Simulation summary

[HSE06 at r2SCAN's lattice] rutile stannic oxide [P4₂/mnm], C at the O position (CO), defect charge +2, C1 point symmetry: mean C–O distance (defect C to 2 O neighbours) = 1.281 Å
[HSE06 at r2SCAN's lattice] alpha-Al2O3 [R-3c], C on O's site next to Ca on Al's site, charge +1, C1 symmetry: average distance between the defect C and its 2 neighbouring O atoms in a supercell of 80 lattice sites sampled at a single k-point = 1.511 Å
[r2SCAN] monoclinic hafnium dioxide [P2₁/c], C–Sc defect pair (CO–ScHf), charge state +3, 3-fold coordinated O site, C1 symmetry: mean C–O distance (defect C to 2 O neighbours) = 1.335 Å, total spin magnetic moment = 0 μ_B
[r2SCAN] alpha-quartz silicon dioxide, C–Cu defect pair (C_{Si}–Cuᵢ), defect charge +1, C2 point symmetry (remark: the structure may be metastable in r2SCAN): mean C–O distance (defect C to 2 O neighbours) = 1.356 Å, total spin magnetic moment = 0 μ_B